Computed values

crystal  space group  functional  result
NbW  P4/nmm  r2SCAN  density of states within about 0.2 eV of the Fermi energy 0.581 states/eV per atom; mean magnitude of the group velocity on the Fermi surface 7.432 10⁵ m/s; shear modulus (VRH average) 91.55 GPa; polycrystalline Young's modulus (Hill) 243.6 GPa; C11 406.4 GPa; C12 163.7 GPa
ordered Ba₀.₈Sr₀.₂Te  R-3m  SevenNet-0 (machine-learned potential)  C44 15.52 GPa; Poisson's ratio (Hill) 0.355; aggregate compressional wave velocity V_P 2.692 km/s; v_t (polycrystal) 1.275 km/s; elastic Debye temperature θ_D 122.2 K